rev-vdW-DF2 run on CH3NH2 on the Si/Ti-terminated C54 TiSi2(131) surface (a < b < c setting) finished: ΔZPE of adsorption = 0.08 eV, net atoms-in-molecules (AIM) charge of the adsorbate = 0.04 e, ΔΦ upon adsorption (1 adsorbate per 1.11 nm²) = -0.77 eV, highest harmonic wavenumber of the adsorbate = 3405 1/cm
rev-vdW-DF2 run on CH3CH(CH3)NCHCHNH adsorbed on the Ni/Si-terminated NiSi(111) surface (remark: the surface itself rearranges) finished: ΔZPE of adsorption = 0.06 eV, net atoms-in-molecules (AIM) charge of the adsorbate = -2.50 e, ΔΦ upon adsorption (1 adsorbate per 1.16 nm²) = -0.93 eV, highest harmonic wavenumber of the adsorbate = 3343 1/cm
rev-vdW-DF2 run on C2H4 on Si-terminated RhSi(011) (MnP prototype, axes b < a < c) finished: ΔZPE of adsorption = 0.06 eV, net atoms-in-molecules (AIM) charge of the adsorbate = -1.17 e, ΔΦ upon adsorption (1 adsorbate per 1.58 nm²) = -0.12 eV, highest harmonic wavenumber of the adsorbate = 2985 1/cm
rev-vdW-DF2 run on CH3CN adsorbed on the Al/Co-terminated CoAl(110) surface finished: ΔZPE of adsorption = 0.04 eV, net atoms-in-molecules (AIM) charge of the adsorbate = -1.30 e, ΔΦ upon adsorption (1 adsorbate per 0.91 nm²) = -0.50 eV, highest harmonic wavenumber of the adsorbate = 3018 1/cm